Relaxed structures from a DFT study of these cases:
- a C dangling bond (backed by three Si) with added NH2 near the interface of SiO2 on the polar faces of 4H-SiC
- a C dangling bond (backed by three Si) near the interface of SiO2 on the polar faces of 4H-SiC

They can include metastable forms and reference structures, such as a clean host or a free molecule. Learned potentials proposed many of the starting structures, and made any amorphous part.

A periodic cell (C91H9NO63Si120), relaxed in r2SCAN:
284
Lattice="11.0972 0 0 -0.4268 11.089 0 -0.8096 0.6209 25.9901" pbc="T T T"
C 4.066 4.663 0.488
C 4.94 1.655 0.646
C 3.174 7.651 0.588
C 7.962 1.071 0.736
C 0.98 5.324 0.721
C 6.175 6.892 0.693
C 8.289 9.069 0.694
C 2.316 10.59 0.747
C 10.851 0.155 0.763
C 1.887 2.411 0.757
C 10.006 3.092 0.789
C 7.039 3.921 0.776
C 9.196 6.09 0.812
C 0.181 8.312 0.805
C 5.305 9.844 0.785
Si 2.758 5.881 1.148
Si 3.631 2.925 1.224
Si 6.599 2.205 1.348
Si 5.743 5.16 1.283
Si 7.868 7.353 1.341
Si 4.88 8.109 1.317
Si 1.906 8.839 1.338
Si 7.035 10.353 1.273
Si 1.462 0.693 1.379
Si 0.606 3.607 1.384
Si 8.738 4.35 1.405
Si 9.986 9.545 1.392
Si 4.035 11.068 1.36
Si 9.631 1.402 1.496
Si -0.21 6.601 1.453
C 2.751 5.867 3.113
C 6.596 2.174 3.235
C 3.622 2.921 3.156
C 5.729 5.135 3.187
C 7.881 7.344 3.227
C 4.878 8.093 3.206
C 1.905 8.827 3.227
C 7.035 10.335 3.192
C 4.033 11.058 3.239
C 1.47 0.691 3.259
C 9.601 1.413 3.331
C 0.618 3.63 3.263
C 8.734 4.377 3.273
C -0.224 6.588 3.3
C 10.001 9.549 3.269
Si 5.31 3.41 3.839
Si 2.342 4.148 3.815
Si 4.448 6.362 3.816
Si 1.499 7.092 3.848
Si 6.592 8.591 3.83
Si 6.17 0.451 3.859
Si 3.186 1.201 3.855
Si 0.211 1.917 3.921
Si 8.297 2.654 3.895
Si 10.444 4.861 3.9
Si 7.438 5.618 3.853
Si 9.582 7.827 3.89
Si 3.608 9.327 3.861
Si 0.622 10.049 3.88
Si 8.725 10.776 3.903
C 5.314 3.399 5.741
C 2.344 4.143 5.731
C 7.442 5.615 5.746
C 4.454 6.36 5.724
C 1.494 7.09 5.745
C 6.59 8.582 5.733
C 6.17 0.434 5.753
C 3.185 1.191 5.758
C 0.201 1.913 5.796
C 8.296 2.648 5.774
C 10.443 4.865 5.776
C 9.585 7.825 5.772
C 3.608 9.32 5.757
C 0.623 10.047 5.775
C 8.723 10.774 5.782
Si 1.482 0.685 6.405
Si 9.579 1.413 6.391
Si 6.585 2.154 6.38
Si 3.613 2.91 6.386
Si 0.641 3.644 6.384
Si 8.727 4.378 6.377
Si 5.729 5.128 6.361
Si 2.764 5.86 6.381
Si -0.215 6.595 6.374
Si 7.865 7.345 6.365
Si 4.885 8.083 6.37
Si 1.909 8.814 6.39
Si 10.011 9.549 6.401
Si 7.015 10.294 6.397
Si 4.037 11.043 6.39
C 5.727 5.125 8.246
C 7.863 7.346 8.241
C 1.48 0.684 8.295
C 9.577 1.406 8.263
C 6.581 2.141 8.263
C 3.614 2.9 8.287
C 0.645 3.642 8.263
C 8.73 4.372 8.254
C 2.76 5.855 8.281
C -0.212 6.596 8.251
C 4.887 8.077 8.267
C 1.908 8.81 8.281
C 10.012 9.55 8.286
C 7.014 10.293 8.289
C 4.035 11.034 8.288
Si 6.992 3.871 8.844
Si 9.163 6.127 8.834
Si 7.874 0.931 8.921
Si 4.883 1.665 8.943
Si 1.911 2.414 8.929
Si 10.039 3.12 8.858
Si 4.034 4.622 8.922
Si 1.054 5.36 8.915
Si 6.164 6.844 8.893
Si 3.189 7.579 8.92
Si 0.198 8.314 8.907
Si 8.297 9.059 8.908
Si 5.309 9.797 8.926
Si 2.332 10.536 8.92
Si -0.664 11.28 8.915
C 10.05 3.104 10.719
C 6.984 3.857 10.696
C 9.162 6.128 10.683
C 7.878 0.931 10.833
C 1.908 2.418 10.836
C 4.038 4.618 10.83
C 1.052 5.352 10.826
C 6.166 6.838 10.792
C 3.193 7.577 10.827
C 0.193 8.305 10.798
C 8.296 9.054 10.803
C 5.31 9.792 10.831
C 2.326 10.533 10.808
C -0.668 11.283 10.807
C 4.88 1.659 10.873
Si 8.731 4.363 11.115
Si 1.472 0.683 11.418
Si 5.771 5.101 11.4
Si -0.257 6.569 11.407
Si 7.882 7.307 11.399
Si 1.897 8.807 11.427
Si 10.013 9.551 11.407
Si 7.021 10.286 11.449
Si 9.586 1.433 11.464
Si 6.605 2.171 11.461
Si 3.601 2.909 11.507
Si 0.603 3.63 11.464
Si 2.764 5.852 11.463
Si 4.901 8.068 11.472
Si 4.021 11.005 11.486
C 8.737 4.342 12.84
C 1.476 0.681 13.275
C 5.814 5.083 13.282
C -0.285 6.538 13.309
C 7.9 7.275 13.295
C 1.878 8.8 13.302
C 10.015 9.562 13.278
C 7.022 10.28 13.338
C 9.582 1.454 13.447
C 6.618 2.178 13.396
C 0.563 3.629 13.417
C 2.782 5.863 13.37
C 4.919 8.057 13.416
C 4.017 10.983 13.407
C 3.582 2.923 13.47
Si 7.635 5.442 13.814
Si 8.354 2.882 13.899
Si 10.194 4.797 13.866
Si 4.552 6.301 13.937
Si 1.42 7.077 13.908
Si 9.596 7.818 13.861
Si 0.617 10.048 13.895
Si 6.168 0.425 13.97
Si 3.162 1.149 13.973
Si 0.225 1.877 14.005
Si 5.346 3.414 13.974
Si 2.245 4.197 14.048
Si 6.662 8.528 13.976
Si 3.556 9.217 14.043
Si 8.728 10.777 13.95
C 8.718 4.412 15.165
H 1.259 7.153 15.355
O 9.539 7.944 15.493
O 0.67 10.21 15.542
O 6.055 0.4 15.585
O 2.957 1.026 15.606
O 5.507 3.62 15.607
O 4.786 6.16 15.568
O 6.986 8.557 15.611
O 8.731 10.511 15.585
O 0.431 1.661 15.666
O 1.987 4.474 15.664
O 3.33 8.931 15.661
Si 1.53 0.542 16.233
Si 8.484 8.998 16.152
H 8.699 4.452 16.252
Si 5.177 4.908 16.535
Si 6.221 0.705 17.147
H 10.394 1.73 17.086
Si 2.387 5.117 17.105
O 2.431 6.733 17.106
Si 3.081 8.224 17.117
O 7.441 1.747 17.311
O 3.869 4.557 17.418
O 4.879 1.403 17.741
O 6.264 5.269 17.669
O 8.749 8.92 17.72
O 4.543 8.144 17.792
O 1.212 11.485 17.832
O 10.009 1.486 17.94
O 6.087 10.365 17.867
O 2.094 9.089 18.066
O 1.482 4.547 18.319
Si 8.6 2.102 18.382
O 8.705 3.722 18.525
Si 5.577 9.032 18.645
O 8.931 6.425 18.702
Si 8.388 7.936 18.95
Si 1.466 10.301 18.937
Si 4.538 2.174 19.128
O 6.777 8.036 19.071
O 2.968 2.534 19.22
Si 5.864 5.006 19.261
O 5.46 3.45 19.396
Si 8.684 5.022 19.494
Si 1.863 3.632 19.619
O 0.052 9.975 19.637
H 4.818 5.902 19.743
O 8.159 1.376 19.763
O 4.837 9.53 19.979
O 7.209 5.181 20.147
O 0.5 2.937 20.156
O 2.484 10.643 20.172
O 4.949 1.137 20.29
O 9.072 8.506 20.286
O 9.775 4.798 20.657
Si 4.037 10.738 20.667
Si -0.992 9.625 20.819
O 2.452 4.536 20.855
Si 8.66 1.087 21.267
Si -0.529 3.526 21.279
O 9.24 10.902 21.314
O 9.522 2.388 21.719
O 1.036 6.569 21.657
Si 1.657 5.144 22.136
O -0.177 8.966 22.063
O 7.33 0.867 22.188
O 4.483 10.643 22.221
O 0.416 4.12 22.474
Si 0.289 7.559 22.702
Si 5.588 11.509 23.047
O 10.041 6.767 23.199
O 2.543 5.386 23.465
O 5.205 1.586 23.782
O 1.431 7.794 23.823
O 8.823 4.482 24.065
O 9.788 2.136 24.332
O 4.248 3.743 24.277
O 5.043 6.085 24.274
O 6.744 8.292 24.289
O 4.04 8.366 24.293
O 2.294 10.144 24.298
O 8.627 10.558 24.292
O 6.087 10.667 24.322
O -0.015 11.357 24.32
O 2.64 1.644 24.366
Si 9.617 5.869 24.464
Si 3.695 5.196 24.59
Si 4.11 2.235 24.749
Si 2.492 8.596 24.716
Si 5.361 7.581 24.816
H -0.376 9.495 24.786
Si 7.301 9.756 24.835
Si 10.039 0.643 24.89
Si 1.494 11.388 24.897
H 9.536 8.415 25.022
Si 8.779 3.181 25.05
O 7.446 2.168 25.323
O -0.08 5.632 25.292
O 8.513 6.688 25.345
N -0.646 8.695 25.34
H 0.987 3.046 25.653
H 6.267 4.528 25.671
H 4.464 10.479 25.683

A periodic cell (C91H9NO63Si120), relaxed in r2SCAN:
284
Lattice="11.0972 0 0 -0.4268 11.089 0 -0.8096 0.6209 25.9901" pbc="T T T"
C 4.061 4.66 0.488
C 4.936 1.656 0.647
C 3.162 7.652 0.581
C 7.961 1.072 0.725
C 0.96 5.341 0.73
C 6.166 6.89 0.69
C 8.283 9.064 0.695
C 2.319 10.594 0.748
C 10.849 0.15 0.767
C 1.881 2.416 0.755
C 10.001 3.097 0.778
C 7.035 3.92 0.78
C 9.17 6.08 0.807
C 0.178 8.316 0.832
C 5.302 9.844 0.777
Si 3.626 2.924 1.225
Si 2.752 5.879 1.153
Si 6.597 2.203 1.345
Si 5.739 5.158 1.284
Si 7.86 7.351 1.339
Si 4.876 8.109 1.312
Si 1.905 8.854 1.347
Si 7.035 10.351 1.262
Si 1.459 0.693 1.378
Si 0.598 3.612 1.38
Si 8.731 4.347 1.417
Si 9.978 9.535 1.389
Si 4.035 11.069 1.36
Si 9.629 1.404 1.488
Si -0.25 6.609 1.462
C 2.748 5.866 3.113
C 6.594 2.17 3.233
C 3.619 2.919 3.156
C 5.726 5.133 3.188
C 7.878 7.34 3.227
C 4.875 8.091 3.203
C 1.91 8.825 3.235
C 7.035 10.333 3.186
C 4.034 11.055 3.239
C 1.47 0.689 3.258
C 9.6 1.411 3.326
C 0.615 3.629 3.26
C 8.73 4.368 3.283
C -0.234 6.581 3.305
C 10.003 9.544 3.265
Si 5.309 3.407 3.838
Si 2.339 4.146 3.814
Si 4.446 6.361 3.816
Si 1.494 7.09 3.847
Si 6.591 8.59 3.827
Si 6.17 0.448 3.857
Si 3.185 1.199 3.854
Si 0.209 1.915 3.918
Si 8.294 2.648 3.897
Si 10.439 4.855 3.904
Si 7.436 5.615 3.855
Si 9.578 7.825 3.893
Si 3.61 9.325 3.865
Si 0.622 10.047 3.88
Si 8.726 10.773 3.897
C 5.313 3.396 5.741
C 2.342 4.141 5.73
C 7.44 5.612 5.747
C 4.452 6.359 5.723
C 1.492 7.088 5.745
C 6.589 8.58 5.731
C 6.169 0.432 5.752
C 3.184 1.188 5.758
C 0.2 1.912 5.794
C 8.295 2.644 5.776
C 10.441 4.861 5.779
C 9.583 7.824 5.774
C 3.609 9.319 5.76
C 0.623 10.045 5.775
C 8.723 10.771 5.778
Si 1.482 0.684 6.404
Si 9.578 1.41 6.39
Si 6.584 2.152 6.38
Si 3.612 2.908 6.385
Si 0.64 3.642 6.385
Si 8.725 4.374 6.378
Si 5.728 5.126 6.361
Si 2.762 5.859 6.38
Si -0.218 6.593 6.375
Si 7.863 7.343 6.365
Si 4.885 8.081 6.37
Si 1.908 8.812 6.389
Si 10.01 9.548 6.401
Si 7.014 10.292 6.394
Si 4.037 11.041 6.39
C 5.726 5.124 8.246
C 7.861 7.345 8.242
C 1.479 0.683 8.294
C 9.577 1.404 8.262
C 6.58 2.139 8.263
C 3.613 2.898 8.286
C 0.644 3.64 8.263
C 8.729 4.37 8.254
C 2.759 5.854 8.28
C -0.213 6.595 8.251
C 4.887 8.076 8.267
C 1.907 8.809 8.281
C 10.011 9.549 8.285
C 7.014 10.292 8.288
C 4.034 11.033 8.288
Si 6.991 3.87 8.844
Si 9.161 6.126 8.833
Si 7.873 0.929 8.92
Si 4.882 1.664 8.943
Si 1.91 2.413 8.929
Si 10.039 3.118 8.857
Si 4.033 4.621 8.921
Si 1.053 5.359 8.915
Si 6.163 6.843 8.893
Si 3.188 7.577 8.919
Si 0.198 8.313 8.906
Si 8.296 9.058 8.908
Si 5.309 9.795 8.925
Si 2.331 10.534 8.919
Si -0.664 11.278 8.914
C 10.05 3.103 10.719
C 6.983 3.857 10.696
C 9.161 6.127 10.683
C 7.877 0.93 10.832
C 1.907 2.418 10.835
C 4.037 4.618 10.83
C 1.051 5.351 10.825
C 6.165 6.838 10.791
C 3.192 7.576 10.826
C 0.193 8.304 10.797
C 8.296 9.053 10.803
C 5.309 9.792 10.83
C 2.326 10.532 10.808
C -0.669 11.283 10.807
C 4.879 1.659 10.873
Si 8.731 4.362 11.114
Si 1.472 0.683 11.418
Si 5.77 5.1 11.4
Si -0.258 6.569 11.406
Si 7.881 7.307 11.398
Si 1.896 8.807 11.427
Si 10.013 9.551 11.407
Si 7.021 10.286 11.449
Si 9.586 1.433 11.463
Si 6.605 2.171 11.46
Si 3.6 2.909 11.507
Si 0.603 3.629 11.464
Si 2.764 5.852 11.463
Si 4.901 8.067 11.471
Si 4.02 11.005 11.485
C 8.737 4.342 12.839
C 1.476 0.681 13.275
C 5.814 5.084 13.282
C -0.286 6.538 13.309
C 7.9 7.275 13.295
C 1.878 8.8 13.302
C 10.015 9.562 13.277
C 7.022 10.281 13.337
C 9.583 1.455 13.446
C 6.618 2.178 13.396
C 0.563 3.629 13.417
C 2.782 5.863 13.37
C 4.918 8.057 13.415
C 4.018 10.983 13.407
C 3.582 2.924 13.469
Si 7.635 5.442 13.814
Si 8.354 2.883 13.898
Si 10.194 4.797 13.866
Si 4.553 6.301 13.937
Si 1.419 7.077 13.908
Si 9.596 7.818 13.86
Si 0.618 10.048 13.895
Si 8.728 10.778 13.949
Si 6.168 0.425 13.97
Si 3.163 1.15 13.971
Si 0.225 1.877 14.004
Si 5.346 3.414 13.974
Si 2.245 4.197 14.049
Si 6.661 8.528 13.975
Si 3.556 9.217 14.043
C 8.718 4.412 15.165
H 1.258 7.152 15.355
O 9.539 7.944 15.492
O 0.672 10.213 15.542
O 6.057 0.403 15.585
O 2.959 1.029 15.604
O 5.507 3.621 15.607
O 4.787 6.161 15.568
O 6.985 8.558 15.609
O 8.731 10.513 15.583
O 0.432 1.662 15.666
O 1.988 4.475 15.666
O 3.329 8.933 15.661
Si 8.483 8.999 16.148
Si 1.533 0.545 16.231
H 8.698 4.452 16.251
Si 5.179 4.909 16.534
Si 6.223 0.708 17.147
H 10.394 1.725 17.089
Si 2.389 5.119 17.106
O 2.431 6.736 17.106
Si 3.079 8.228 17.117
O 7.444 1.75 17.313
O 3.871 4.56 17.418
O 4.883 1.406 17.742
O 6.267 5.269 17.669
O 8.746 8.922 17.716
O 4.541 8.149 17.792
O 1.222 11.493 17.83
O 10.011 1.487 17.945
O 6.088 10.367 17.867
O 2.092 9.092 18.066
O 1.486 4.552 18.324
Si 8.602 2.105 18.384
O 8.711 3.726 18.527
Si 5.577 9.035 18.645
O 8.933 6.428 18.703
Si 8.385 7.938 18.945
Si 1.47 10.308 18.936
Si 4.541 2.176 19.13
O 6.774 8.034 19.067
O 2.97 2.537 19.221
Si 5.868 5.008 19.261
O 5.462 3.453 19.399
Si 8.688 5.026 19.496
Si 1.868 3.637 19.622
O 0.047 9.994 19.623
H 4.822 5.905 19.742
O 8.158 1.385 19.767
O 4.839 9.533 19.98
O 7.213 5.182 20.147
O 0.505 2.945 20.161
O 2.485 10.642 20.175
O 4.949 1.139 20.292
O 9.066 8.518 20.277
O 9.781 4.807 20.659
Si 4.04 10.74 20.672
Si -0.999 9.639 20.802
O 2.463 4.539 20.859
Si 8.659 1.098 21.271
Si -0.524 3.534 21.285
O 9.238 10.911 21.313
O 1.048 6.573 21.649
O 9.527 2.396 21.721
O -0.174 8.969 22.033
Si 1.668 5.148 22.138
O 7.333 0.88 22.196
O 4.494 10.644 22.224
O 0.427 4.128 22.476
Si 0.266 7.557 22.664
Si 5.603 11.497 23.062
O 10.026 6.773 23.187
O 2.544 5.418 23.47
O 5.211 1.557 23.817
O 1.368 7.823 23.84
O 8.864 4.457 24.017
O 9.801 2.123 24.333
O 4.216 3.726 24.257
O 5.057 6.056 24.282
O 4.03 8.318 24.269
O 6.749 8.263 24.286
O 2.323 10.143 24.294
O 8.659 10.531 24.307
O 6.124 10.636 24.312
O -0.014 11.32 24.329
O 2.631 1.631 24.367
Si 9.566 5.884 24.456
Si 3.696 5.187 24.591
Si 2.499 8.594 24.706
Si 4.099 2.224 24.753
Si 5.367 7.559 24.812
H -0.605 9.394 24.756
Si 7.336 9.715 24.833
Si 10.047 0.633 24.896
Si 1.494 11.369 24.897
Si 8.789 3.18 25.033
H 0.013 7.963 25.163
O 7.452 2.169 25.313
O -0.114 5.717 25.289
O 8.38 6.538 25.354
N -0.725 8.611 25.385
H 0.987 3.045 25.65
H 6.275 4.532 25.676
H 4.465 10.48 25.675

A periodic cell (C91H9NO63Si120, charge +1, net moment 1 μB), relaxed in r2SCAN:
284
Lattice="11.0972 0 0 -0.4268 11.089 0 -0.8096 0.6209 25.9901" pbc="T T T"
C 4.061 4.657 0.489
C 4.936 1.65 0.636
C 3.172 7.643 0.592
C 7.963 1.056 0.73
C 1.885 2.404 0.75
C 0.976 5.317 0.72
C 6.164 6.882 0.686
C 8.284 9.049 0.688
C 2.321 10.59 0.74
C 10.857 0.125 0.756
C 10.009 3.073 0.78
C 7.031 3.906 0.765
C 9.181 6.074 0.798
C 0.206 8.271 0.763
C 5.304 9.834 0.777
Si 3.63 2.918 1.225
Si 2.761 5.871 1.164
Si 6.594 2.192 1.343
Si 5.738 5.147 1.284
Si 7.851 7.337 1.343
Si 4.883 8.102 1.322
Si 1.941 8.856 1.342
Si 7.028 10.345 1.276
Si 1.466 0.687 1.382
Si 0.603 3.589 1.387
Si 8.727 4.327 1.394
Si 9.939 9.556 1.411
Si 4.042 11.067 1.359
Si 9.627 1.388 1.498
Si -0.245 6.551 1.474
C 2.75 5.859 3.114
C 6.595 2.164 3.227
C 3.621 2.913 3.152
C 5.728 5.126 3.183
C 7.878 7.332 3.222
C 4.877 8.084 3.204
C 1.901 8.819 3.215
C 7.035 10.325 3.187
C 4.034 11.05 3.233
C 1.47 0.684 3.254
C 9.603 1.402 3.326
C 0.617 3.623 3.257
C 8.734 4.369 3.259
C -0.226 6.585 3.298
C 10.005 9.53 3.26
Si 5.31 3.401 3.84
Si 2.343 4.139 3.82
Si 4.45 6.353 3.821
Si 6.589 8.582 3.835
Si 6.169 0.444 3.863
Si 3.188 1.195 3.857
Si 0.211 1.909 3.925
Si 8.295 2.645 3.894
Si 10.441 4.847 3.903
Si 7.434 5.607 3.855
Si 1.502 7.083 3.852
Si 9.573 7.813 3.9
Si 3.611 9.321 3.863
Si 0.626 10.045 3.885
Si 8.719 10.771 3.906
C 6.17 0.428 5.749
C 5.314 3.392 5.737
C 2.344 4.137 5.728
C 7.442 5.607 5.741
C 4.454 6.354 5.721
C 1.494 7.085 5.741
C 6.59 8.575 5.73
C 3.185 1.184 5.755
C 0.202 1.908 5.792
C 8.297 2.642 5.768
C 10.443 4.859 5.771
C 9.584 7.819 5.77
C 3.607 9.314 5.752
C 0.623 10.04 5.77
C 8.725 10.765 5.777
Si 1.483 0.68 6.409
Si 9.58 1.408 6.393
Si 6.585 2.148 6.382
Si 3.614 2.904 6.389
Si 0.642 3.639 6.388
Si 8.726 4.371 6.38
Si 5.729 5.121 6.364
Si 2.764 5.854 6.385
Si -0.216 6.589 6.378
Si 7.862 7.337 6.37
Si 4.884 8.076 6.373
Si 1.909 8.808 6.394
Si 10.012 9.542 6.406
Si 7.014 10.287 6.4
Si 4.037 11.037 6.393
C 5.727 5.121 8.243
C -0.212 6.592 8.248
C 7.862 7.342 8.239
C 1.48 0.68 8.292
C 9.578 1.401 8.259
C 6.582 2.136 8.26
C 3.614 2.896 8.284
C 0.645 3.638 8.26
C 8.731 4.367 8.25
C 2.76 5.852 8.278
C 4.887 8.073 8.264
C 1.908 8.806 8.278
C 10.012 9.545 8.283
C 7.015 10.289 8.286
C 4.035 11.03 8.285
Si 6.992 3.867 8.846
Si 9.163 6.123 8.836
Si 7.874 0.927 8.923
Si 4.883 1.661 8.945
Si 1.911 2.411 8.932
Si 10.04 3.116 8.859
Si 4.034 4.618 8.924
Si 1.054 5.356 8.919
Si 6.164 6.84 8.896
Si 3.189 7.575 8.923
Si 0.199 8.31 8.91
Si 8.297 9.055 8.911
Si 5.309 9.793 8.928
Si 2.332 10.532 8.922
Si -0.663 11.276 8.917
C 10.051 3.102 10.717
C 6.985 3.855 10.694
C 9.162 6.126 10.682
C 7.878 0.929 10.83
C 1.908 2.416 10.834
C 4.038 4.617 10.828
C 1.052 5.35 10.825
C 6.166 6.837 10.79
C 3.193 7.575 10.825
C 0.194 8.303 10.796
C 8.297 9.052 10.802
C 5.31 9.79 10.829
C 2.327 10.531 10.807
C -0.668 11.281 10.805
C 4.88 1.657 10.871
Si 8.732 4.361 11.116
Si 1.473 0.682 11.42
Si 5.771 5.099 11.402
Si -0.257 6.568 11.41
Si 7.882 7.306 11.401
Si 1.897 8.806 11.429
Si 10.014 9.55 11.409
Si 9.587 1.432 11.465
Si 6.606 2.17 11.462
Si 3.601 2.908 11.509
Si 0.604 3.628 11.467
Si 2.765 5.851 11.466
Si 4.902 8.066 11.475
Si 7.021 10.285 11.451
Si 4.022 11.004 11.488
C 8.738 4.343 12.839
C 1.477 0.681 13.275
C 5.815 5.084 13.282
C -0.285 6.538 13.31
C 7.901 7.275 13.296
C 1.879 8.8 13.302
C 10.016 9.562 13.277
C 7.022 10.282 13.337
C 9.584 1.456 13.443
C 6.619 2.178 13.394
C 0.564 3.63 13.418
C 2.783 5.863 13.37
C 4.919 8.057 13.416
C 4.019 10.983 13.407
C 3.583 2.924 13.469
Si 7.636 5.442 13.815
Si 8.355 2.883 13.898
Si 10.195 4.797 13.867
Si 4.554 6.301 13.938
Si 1.421 7.077 13.91
Si 9.596 7.819 13.863
Si 0.618 10.048 13.897
Si 8.729 10.78 13.947
Si 6.169 0.427 13.972
Si 3.164 1.15 13.973
Si 0.226 1.878 14.004
Si 5.347 3.415 13.975
Si 6.662 8.53 13.978
Si 3.557 9.218 14.044
Si 2.247 4.197 14.052
C 8.719 4.411 15.165
H 1.259 7.152 15.357
O 9.539 7.949 15.494
O 0.672 10.213 15.543
O 6.057 0.413 15.587
O 2.959 1.03 15.605
O 5.51 3.622 15.607
O 4.788 6.162 15.569
O 6.988 8.565 15.612
O 8.733 10.52 15.581
O 0.43 1.663 15.665
O 1.991 4.475 15.668
O 3.329 8.935 15.661
Si 8.486 9.008 16.149
Si 1.532 0.547 16.23
H 8.699 4.452 16.251
Si 5.182 4.91 16.535
Si 6.224 0.723 17.147
H 10.401 1.732 17.093
Si 2.394 5.122 17.107
O 2.435 6.738 17.108
Si 3.08 8.232 17.117
O 7.447 1.764 17.312
O 3.875 4.56 17.422
O 4.886 1.427 17.745
O 6.271 5.273 17.668
O 8.753 8.943 17.718
O 4.541 8.159 17.795
O 1.218 11.498 17.832
O 6.085 10.384 17.873
O 10.016 1.505 17.952
O 2.09 9.095 18.067
O 1.492 4.559 18.33
Si 8.605 2.126 18.378
O 8.719 3.746 18.524
Si 5.579 9.046 18.642
O 8.945 6.452 18.704
Si 8.389 7.959 18.944
Si 1.473 10.314 18.933
Si 4.552 2.192 19.136
O 6.778 8.047 19.064
O 2.981 2.552 19.25
Si 5.873 5.023 19.261
O 5.471 3.468 19.415
Si 8.691 5.049 19.488
Si 1.876 3.653 19.631
O 0.059 9.997 19.644
H 4.827 5.92 19.741
O 8.16 1.415 19.769
O 4.849 9.537 19.987
O 7.22 5.204 20.146
O 0.516 2.961 20.183
O 2.492 10.654 20.17
O 4.965 1.147 20.293
O 9.06 8.543 20.286
O 9.785 4.833 20.657
Si 4.045 10.749 20.66
Si 10.093 9.662 20.807
O 2.456 4.57 20.871
Si 8.664 1.128 21.266
Si -0.524 3.562 21.283
O 9.246 10.943 21.322
O 9.523 2.429 21.733
O 1.059 6.624 21.675
Si 1.664 5.183 22.143
O -0.208 8.998 22.072
O 7.342 0.897 22.203
O 4.486 10.659 22.223
O 0.409 4.177 22.488
Si 0.257 7.587 22.684
Si 5.592 11.526 23.038
O 10.016 6.791 23.203
O 2.534 5.469 23.481
O 5.214 1.595 23.796
O 1.28 7.857 23.923
O 8.82 4.468 24.075
O 4.178 3.735 24.244
O 9.805 2.112 24.331
O 5.068 6.045 24.288
O 4 8.286 24.262
O 6.723 8.282 24.285
O 2.329 10.136 24.308
O 8.639 10.512 24.296
O 6.09 10.67 24.313
O -0.011 11.292 24.326
O 2.627 1.633 24.353
Si 9.611 5.85 24.445
Si 3.687 5.2 24.588
Si 4.095 2.233 24.738
Si 2.481 8.583 24.721
H -0.288 9.447 24.732
Si 5.349 7.553 24.807
Si 7.283 9.744 24.824
Si 10.043 0.615 24.879
Si 1.506 11.375 24.888
Si 8.785 3.152 25.046
H 9.592 8.262 24.989
O 7.458 2.14 25.318
O -0.081 5.693 25.289
O 8.55 6.733 25.331
N -0.757 8.825 25.379
H 0.988 3.038 25.645
H 6.255 4.514 25.66
H 4.467 10.47 25.675
